Calculated properties

- Al3B3P4As2 (No. 8), substitutional cadmium impurity at the aluminum site (site 1 of 3), on 1 of 6 sublattice sites: r2SCAN+rVV10 substitution energy E_sub 1.61 eV
- LaYOs4 (No. 216), substitutional strontium impurity at the yttrium site, on 1 of 4 sublattice sites: r2SCAN+D3(BJ)-ATM+SOC substitution energy E_sub 1.74 eV
- Ti3Cu2Al (P4/mmm), Co substituting for Cu, 1 in 8: r²SCAN substitution energy E_sub -0.74 eV
- AgCd2InS4 (No. 8), substitutional bromine impurity at the sulfur site (next to 1 Ag, 1 Cd and 2 In), on 1 of 16 sublattice sites: PBEsol substitution energy E_sub 0.69 eV
- wurtz-stannite Cu2HgSiSe4, substitutional antimony impurity at the mercury site, on 1 of 4 sublattice sites: vdW-DF3-opt2 (remark: doubtful: it includes the strain energy of another functional's geometry) substitution energy E_sub 1.23 eV
- Ag3Cu3P2S8 (No. 1), substitutional cobalt impurity at the copper site (site 2 of 3), on 1 of 6 sublattice sites: PET-OMat-S (machine-learned potential) substitution energy E_sub 0.74 eV
- triclinic thallium antimony disulfide, substitutional tellurium impurity at the sulfur site (site 4 of 4), on 1 of 16 sublattice sites: optB86b-vdW (remark: doubtful: it includes the strain energy of another functional's geometry) substitution energy E_sub 0.70 eV
- chalcostibite copper antimony disulphide, substitutional vanadium impurity at the copper site, on 1 of 8 sublattice sites: N12 (remark: doubtful: it includes the strain energy of another functional's geometry) substitution energy E_sub 0.79 eV